{"compound": "rhombohedral lanthanum aluminate", "space_group": "R-3c, #167", "system": "gap: HSE06, wavelength: 589, thickness: 500", "method": "r2SCAN with independent particles and HSE06's gap, at 589 nm", "index of refraction at λ = 589 nm (if hν is below the direct bandgap)": 2.05, "birefringence Δn at 589 nm for a photon energy below the direct gap": 0.012}
{"compound": "K2ZnO2", "space_group": "Ibam, #72", "system": "gap: HSE06, wavelength: 589, thickness: 500", "method": "r2SCAN with independent particles and HSE06's gap, at 589 nm", "index of refraction at λ = 589 nm (if hν is below the direct bandgap)": 1.77, "birefringence Δn at 589 nm for a photon energy below the direct gap": 0.071}
{"compound": "ordered Mg0.25Cd0.75Cl2", "space_group": "R-3m, #166", "system": "gap: HSE06, wavelength: 589, thickness: 500", "method": "r2SCAN+rVV10 with independent particles and HSE06's gap, at 589 nm", "index of refraction at λ = 589 nm (if hν is below the direct bandgap)": 1.84, "birefringence Δn at 589 nm for a photon energy below the direct gap": 0.043}
{"compound": "Mg2Au3PaO6", "space_group": "C2/m, #12", "system": "gap: HSE06, wavelength: 589, thickness: 500", "method": "r2SCAN with independent particles and HSE06's gap, at 589 nm", "index of refraction at λ = 589 nm (if hν is below the direct bandgap)": 2.51, "birefringence Δn at 589 nm for a photon energy below the direct gap": 0.258}
{"compound": "CsSrH3", "space_group": "Pm-3m", "system": "gap: HSE06, wavelength: 589, thickness: 500", "method": "r2SCAN+rVV10 with independent particles and HSE06's gap, at 589 nm", "index of refraction at λ = 589 nm (if hν is below the direct bandgap)": 1.77, "birefringence Δn at 589 nm for a photon energy below the direct gap": 0.000}
{"compound": "cadmium sulfate", "space_group": "Cmcm, #63", "system": "gap: HSE06, wavelength: 589, thickness: 500", "method": "r2SCAN with independent particles and HSE06's gap, at 589 nm", "index of refraction at λ = 589 nm (if hν is below the direct bandgap)": 1.72, "birefringence Δn at 589 nm for a photon energy below the direct gap": 0.017}
{"compound": "lithium magnesium germanate", "space_group": "Pmn2_1, #31", "system": "gap: HSE06, wavelength: 589, thickness: 500", "method": "r2SCAN with independent particles and HSE06's gap, at 589 nm", "index of refraction at λ = 589 nm (if hν is below the direct bandgap)": 1.67, "birefringence Δn at 589 nm for a photon energy below the direct gap": 0.007}
{"compound": "Ruddlesden-Popper SrLa2Al2O7", "system": "gap: HSE06, wavelength: 589, thickness: 500", "method": "r2SCAN with independent particles and HSE06's gap, at 589 nm", "index of refraction at λ = 589 nm (if hν is below the direct bandgap)": 1.98, "birefringence Δn at 589 nm for a photon energy below the direct gap": 0.026}